Calculated properties

Fe₃P [#82] | r2SCAN | site-projected magnetic moment of P -0.08 Bohr magnetons
cubic perovskite SrCoO₃ | r2SCAN | site-projected magnetic moment of Co 2.28 Bohr magnetons | site-projected magnetic moment of O 0.19 Bohr magnetons; vs experimental value: ordered moment 2.5 μB (cubic perovskite, single crystal, for Co, high-pressure synthesis)